DFT results

At the r2SCAN molecular dynamics level, one impact of a neutral 25 eV Ar atom on initially clean buckled-dimer Si(100)-p(2×2) with 13.5 Cl atoms added per nm² (incidence along the surface normal, impact parameter 1.76 Å with respect to Cl at 2.7 Å depth and 1.50 Å with respect to Si at 7.7 Å depth, surface temperature 0 K, depth counted downward from the top host atom) (remark: one trajectory, not a mean) shows a gain in potential energy (at 38.3 fs) of 3.25 eV, a gain in potential energy (at 44.9 fs) of 4.79 eV, a gain in potential energy (at 108.5 fs) of 13.88 eV, a gain in potential energy (at 257.7 fs) of 9.81 eV, a gain in potential energy (at 452.7 fs) of 9.64 eV and a gain in potential energy (at 725.7 fs) of 6.22 eV.
According to r2SCAN molecular dynamics, one impact of a neutral 25 eV Kr atom on HfO2(-111) (monoclinic, fluorinated, 18.3 F/nm²) (perpendicular impact on a slab at 0 K, lateral offsets of 1.14 Å from F lying 1.0 Å above the uppermost host atom and 1.30 Å from Hf lying 0.5 Å below it, depth positive below that atom) (remark: the total energy wasn't well conserved; one trajectory, not a mean) has a gain in potential energy (at 1.3 fs) of -0.02 eV, a gain in potential energy (at 9.8 fs) of 0.10 eV, a gain in potential energy (at 18.4 fs) of 1.15 eV, a gain in potential energy (at 27.1 fs) of 4.00 eV, a gain in potential energy (at 38.7 fs) of 7.35 eV and a gain in potential energy (at 52.8 fs) of 11.30 eV.